DFT results

Compound	Space group	Case	Functional	Remark	Result
single O atom inserted into amorphous MoN	-	average over simulation cells, without tunneling correction	PBEsol + harmonic transition-state theory on rescaled r2SCAN geometries and vibrations	not checked against measurements; a most stable site has a host atom moved to another place, and a lower one may have been missed; an unconverged hop may be higher; mostly host atoms move at a saddle, so the prefactor is poor; leaves out a cell with no converged saddle; for H in metallic glasses such barriers are mostly above the measured ones; a learned potential made the glass; may be off by several orders of magnitude	log10 of the diffusivity in m²/s (25 °C) -48.2; log10 of the diffusivity in m²/s (100 °C) -39.8
diamond(100)-(2×1), with one H on each dimer atom, after replacing 7.9 H per nm² by Cl	-	simulation cell with a 1.01 nm² cross-section parallel to the surface	HSE06//r2SCAN+rVV10	r2SCAN+rVV10 missed its lab check on level shifts	shift of the vacuum level from the unmodified surface (against the potential deep in the slab) 2.26 eV
a shorted capacitor of polar (Pca21) Hf0.5Zr0.5O2 (001) between N-ended TiN(111) electrodes	-	8 cation planes thick, ordered alloy, rock-salt TiN strained to fit the film, abrupt single-domain model, polarization counted from cubic fluorite, with 1 O removed for each outermost cation at its top interface	PBEsol with a finer k-mesh on r2SCAN+rVV10 geometries	not checked against measurements; an electrode reconstructed	energy difference between the polarities (polarized up minus down) 1.58 J/m²
Nb_Mo in the first atomic plane of stepped Mo(321)	-	-	RPBE on rescaled rev-vdW-DF2 geometries	the same calculation in rev-vdW-DF2 missed its lab check on pure metals	substitution energy (Nb taken from solid Nb, Mo returned to solid Mo) -0.41 eV; segregation energy (from the like site 4.0 Å deep, negative if this site is favored) -0.04 eV
gas-phase dissociative ionization e⁻ + La(NH2)(OiPr)2 → La(OiPr)2⁺ + NH2 + 2 e⁻	-	-	ωB97M-V//ωB97X-D3(BJ)	not checked against measurements	thermochemical threshold energy at 0 K 8.56 eV
wurtzite GaN	P63mc	vacancy of Ga next to interstitial F, net spin 1 μB at charge +1 and 2 μB at charge 0	HISS + one-dimensional multiphonon theory with HSE06 coupling	the spin is unsure; may be a broken-symmetry spin state; the same atoms are lower as another defect; such values missed their lab check badly, and real capture can be far faster	direct multiphonon capture cross-section at 300 K (hole capture at charge 0) 8.8e-18 cm²
elementary step CH<sub>3</sub>CH<sub>2</sub>OH* ⟶ CH<sub>3</sub>CH<sub>2</sub>O* + H* on a Ru(0001) surface precovered with 2,4-dimethylpentadienyl (C7H11) at 1.3 nm⁻²	-	1.59 nm² cell, dmpd: 2,4-dimethylpentadienyl	harmonic transition-state theory on rev-vdW-DF2	this method missed its lab check on clean surfaces' barriers; any barrier to entering the layer is left out	log10 of the reaction probability per collision from the gas (300 °C, if the layer doesn't block it) -1.3
OH-terminated amorphous SiO<sub>2</sub> (4.1 OH nm⁻²)	-	band of the Si-O stretch of O bonded to Ru and Si (the lower in wavenumber of 2 such; one mode per cell) at the reacting site after the step O-H* + O-Ru(EtCp)* → (O)2Ru* + EtCpH (earlier: Ru(EtCp)(dmpd) binds at O-H and loses dmpd as Hdmpd; dmpd = 2,4-dimethylpentadienyl), cell covering 1.5 square nanometres	r2SCAN+rVV10	one small patch, and a learned potential made the glass; the product may have lower forms	mean length of the stretching bonds 1.607 Å; Cartesian force constant between the bond's two atoms (along the bond) 28.6 eV/Å²
monoclinic ZrO2	P21/c	Y on Zr's site next to Y on Zr's site, charge -1, spin 1/2, about C1 symmetry, nucleus: O with 2 Zr at 2.00 to 2.14 Å and 1 Y at 2.18 Å, 2.87 Å from the atom with the most spin	PBEsol on HSE06 geometries	this charge is never the stable one	isotropic ¹⁷O hyperfine coupling a -5.28 MHz; axial ¹⁷O hyperfine coupling b (A∥ = a + 2b) -9.58 MHz; quadrupole coupling eQVzz/h of ¹⁷O -1.34 MHz; net spin on the atom (in its Voronoi cell) 0.062 electrons
initially clean GaAs(110) after adsorption of 5.9 Br atoms per nm²	-	reaction Br(g) → Br(surface), simulation cell with a 1.35 nm² cross-section parallel to the surface	r2SCAN+rVV10	this method missed its lab check on metals; a rebuilt layer, which a real surface needn't reach	mean reaction energy (from zero up to this coverage) -2.90 eV
amorphous In-Ga-Zn-O (In:Ga:Zn = 2:3:1)	-	O atom (bonded to 1 In and 3 Ga; 3.21 Å from the defect) at an O vacancy (charge 0; the missing O was bonded to 1 In, 2 Ga and 1 Zn; nearest metals In at 1.6 Å, Ga at 1.7 Å, Ga at 2.3 Å, Zn at 2.8 Å and Ga at 3.4 Å)	DFT-r2SCAN	not checked against measurements; a learned potential made the glass; with the core hole its sign may differ	initial-state O 1s binding-energy shift (relative to its element's mean in the defect-free film) 0.12 eV; initial-state O 1s binding-energy shift (relative to the same atom without the defect) -0.18 eV
Mg3CdTe4	P-43m	As on Mg's site, an ordered alloy	r2SCAN+rVV10 with HSE06 band edges	a charge may not be stable; a further charge may be stable	lowest stable charge -2 e